Simulation summary

B3LYP+D4 gives the (10-10) 2H-CuGaO2 surface in P6_3/mmc (film thickness 12.7 Å) an ionization potential of 5.85 eV.

DFT (LDA) predicts that a 2D sheet of CdCl2-type I2Ni (2 layers thick) (remark: not the ground state) has an ionization potential of 5.26 eV.

DFT (PBEsol) predicts that the (11-20) Cu2O6WZr surface in R-3 (film thickness 5.2 Å) has an ionization potential of 5.65 eV.

DFT (PBEsol) gives the (001) AsCa3N surface in Pnma (film thickness 13.3 Å) an ionization potential of 2.04 eV.

DFT (PBE) predicts that the (010) O4SnTi surface in Cmmm (film thickness 10.1 Å) has an ionization potential of 7.12 eV.

DFT (PBE) gives the (10-10) hexagonal LiSbZn surface (film thickness 15.5 Å) an ionization potential of 4.23 eV.

DFT (LDA) gives the (11-20) surface of wurtzite SiGe in P63mc (5.9 Å film, hydrogen-capped) an ionization potential of 5.19 eV.

DFT (PBEsol) predicts that the (11-20) surface of hexagonal diamond Si in P63/mmc (11.5 Å film, hydrogen-capped) has an ionization potential of 4.61 eV.

DFT (PBEsol) predicts that a (10-10) film of GaN (about 11 Å thick, with In for the outermost Ga) has an ionization potential of 4.89 eV.

DFT (PBE) predicts that the (101) surface of rutile GeO2 in P42/mnm (12.1 Å film) has an ionization potential of 7.24 eV.

HSE06@PBE gives the (010) surface of Cd3ZnSe4 in Cm (8.4 Å film) an ionization potential of 6.41 eV.

PBEsol+D3(BJ) gives the (11-20) Li2Na2SeTe surface in R3m (film thickness 11.8 Å) an ionization potential of 4.60 eV.

HSE06@PBE predicts that the (100) surface of Na5Cl3Br2 in C2/m (9.1 Å film) has an ionization potential of 7.28 eV.

DFT (LDA) predicts that the (110) OZn surface in F-43m (film thickness 11.3 Å) has an ionization potential of 6.27 eV. In the lab, OZn (P63mc) shows an ionisation energy of 7.82 eV (photoemission threshold).

HSE06@PBE gives a 2D sheet of Br2NbSSe in C2/m (1-layer) an ionization potential of 5.86 eV.

DFT (PBE) predicts that the (110) surface of orthorhombic tridymite (O2Si) in C222_1 (film thickness 4.4 Å) has an ionization potential of 8.60 eV. In the lab, O2Si (amorphous) shows an ionisation energy of 9.4 eV.